First-principles data

Crystal; Symmetry; Functional; Result
CaFe₃F₉; P2₁/m; r2SCAN+U; "number of electrons in occupied 3d states per Fe atom 5.9; centre of gravity of the occupied Fe 3d states with respect to the top of the valence band -4.66 eV; number of electrons in occupied 2p states per F atom 5.7; centre of gravity of the occupied F 2p states with respect to the top of the valence band -5.23 eV"
CsNaOsO₄; I4̄; DFT (r2SCAN); "number of electrons in occupied 5p states per Cs atom 6.0; centre of gravity of the occupied Cs 5p states with respect to the top of the valence band -8.00 eV; number of electrons in occupied 5d states per Os atom 5.1; centre of gravity of the occupied Os 5d states with respect to the top of the valence band -5.47 eV; number of electrons in occupied 2p states per O atom 4.8; centre of gravity of the occupied O 2p states with respect to the top of the valence band -3.86 eV"
Y₂ScGa₉; P4/mmm; DFT (r2SCAN); "number of electrons in occupied 4p states per Ga atom 2.0; occupied Ga 4p band center relative to the Fermi level -3.43 eV"
LiPb₂InO₆; R3; DFT (r2SCAN); "number of electrons in occupied 5p states per In atom 0.7; centre of gravity of the occupied In 5p states with respect to the top of the valence band -2.52 eV; number of electrons in occupied 2p states per O atom 4.9; centre of gravity of the occupied O 2p states with respect to the top of the valence band -1.56 eV"
Zr₃CoNiCuAl₃; P6̄; DFT (r2SCAN); "number of electrons in occupied 4d states per Zr atom 3.1; occupied Zr 4d band center relative to the Fermi level -2.25 eV; number of electrons in occupied 3d states per Co atom 7.9; occupied Co 3d band center relative to the Fermi level -2.04 eV; number of electrons in occupied 3d states per Ni atom 8.9; occupied Ni 3d band center relative to the Fermi level -2.36 eV"
GdIrGe; Pnma; DFT (r2SCAN); "number of electrons in occupied 5d states per Gd atom 2.2; occupied Gd 5d band center relative to the Fermi level -2.77 eV; number of electrons in occupied 4f states per Gd atom 7.1; occupied Gd 4f band center relative to the Fermi level -4.99 eV; number of electrons in occupied 5d states per Ir atom 8.0; occupied Ir 5d band center relative to the Fermi level -2.85 eV"
TiAgIn₂; P4/mmm; DFT (r2SCAN); "number of electrons in occupied 5p states per In atom 2.4; occupied In 5p band center relative to the Fermi level -3.45 eV"
V2AsN; P63/mmc; DFT (r2SCAN); "number of electrons in occupied 2p states per N atom 4.2; occupied N 2p band center relative to the Fermi level -6.03 eV"
Cs₃Ba(AsO₄)₂; C2/m; DFT (r2SCAN); "number of electrons in occupied 4p states per As atom 1.2; centre of gravity of the occupied As 4p states with respect to the top of the valence band -3.64 eV; number of electrons in occupied 2p states per O atom 5.0; centre of gravity of the occupied O 2p states with respect to the top of the valence band -1.49 eV"
RbLi₄NbO₅; P1̄; DFT (r2SCAN); "number of electrons in occupied 4p states per Rb atom 5.9; centre of gravity of the occupied Rb 4p states with respect to the top of the valence band -9.58 eV; number of electrons in occupied 4d states per Nb atom 2.6; centre of gravity of the occupied Nb 4d states with respect to the top of the valence band -3.20 eV; number of electrons in occupied 2p states per O atom 5.2; centre of gravity of the occupied O 2p states with respect to the top of the valence band -1.75 eV"
ammonium dithiocarbamate (NH₄CH₂NS₂); Cc; r2SCAN+rVV10; "number of electrons in occupied 3p states per S atom 4.5; centre of gravity of the occupied S 3p states with respect to the top of the valence band -1.64 eV"
MgRhSn₂; Cmcm; DFT (r2SCAN); "number of electrons in occupied 4d states per Rh atom 8.6; occupied Rh 4d band center relative to the Fermi level -2.74 eV; number of electrons in occupied 5s states per Sn atom 1.4; occupied Sn 5s band center relative to the Fermi level -7.81 eV; number of electrons in occupied 5p states per Sn atom 2.9; occupied Sn 5p band center relative to the Fermi level -3.59 eV"
ScMg₂Au; Cmcm; DFT (r2SCAN); "number of electrons in occupied 3d states per Sc atom 2.0; occupied Sc 3d band center relative to the Fermi level -1.46 eV; number of electrons in occupied 5d states per Au atom 9.7; occupied Au 5d band center relative to the Fermi level -5.38 eV"
La7Pd5In6Ge3; P-6; DFT (r2SCAN); "number of electrons in occupied 5d states per La atom 2.1; occupied La 5d band center relative to the Fermi level -2.22 eV; number of electrons in occupied 4f states per La atom 0.2; occupied La 4f band center relative to the Fermi level -1.63 eV; number of electrons in occupied 4d states per Pd atom 9.2; occupied Pd 4d band center relative to the Fermi level -3.39 eV"
BaCu₅In₂; Immm; DFT (r2SCAN); "number of electrons in occupied 5p states per In atom 2.6; occupied In 5p band center relative to the Fermi level -2.44 eV"
Ti4SnC2; R-3m; DFT (r2SCAN); "number of electrons in occupied 3d states per Ti atom 2.8; occupied Ti 3d band center relative to the Fermi level -2.28 eV; number of electrons in occupied 5s states per Sn atom 1.4; occupied Sn 5s band center relative to the Fermi level -7.80 eV; number of electrons in occupied 5p states per Sn atom 2.9; number of electrons in occupied 2p states per C atom 3.4"